Calculated properties

Ba2CaBi2 in Cmc21
functional: G0W0 with spin-orbit coupling
theoretical band gap: 1.3 eV

Sr6Ni5O15 in R-3
functional: r2SCAN+U
free path beyond which half of the heat is carried at 300 K by the Boltzmann equation in r2SCAN+U: 21.4 nm
share of the heat-carrying phonons' scattering that is by four-phonon collisions at 300 K by the Boltzmann equation in r2SCAN+U: 15.5 %

Mg3MoO6 in R3
functional: HSE06
theoretical least direct gap: 4.02 eV

Er2O2(SO4) in C2/c
functional: r2SCAN
volume: 11 Å³ per atom

BaGe2PN5 in P212121, wavelength: 205, thickness: 2000, diameter: 50, bias: 3, gap: HSE06, bands: semilocal
functional: HSE06, with r2SCAN's spin-orbit correction
theoretical band gap in the photodiode: 3.83 eV

(010) Cd2Sn2SbP3 surface in C2
functional: r2SCAN+rVV10
surface energy: 0.8 J/m²

Li4Cu3 in P6/mmm, spin-orbit: if heavy
functional: r2SCAN
logarithmic mean energy of the phonons that couple in r2SCAN, with any correction for spin-orbit coupling: 15.4 meV
London penetration depth without defects in r2SCAN, with any correction for spin-orbit coupling: 34 nm
coherence length without defects in r2SCAN, with any correction for spin-orbit coupling: 6602 nm
product of λ and the phonons' mean square energy in r2SCAN, with any correction for spin-orbit coupling: 196 meV²

Zn3Be2S5 in Cm
functional: HSE06
theoretical band gap: 4.0 eV

VWO4 in P-1
functional: HSEsol
formation energy: -2.4 eV per atom

TlMoS2 in P63/mmc
functional: r2SCAN, from the Fermi surface
mean plasma frequency in r2SCAN: 4.96 eV

nickel tantalate (NiTa2O6) in P321
functional: r2SCAN+U
bulk modulus: 226 GPa

Te5S in C2
functional: HSE06
volume: 36 Å³ per atom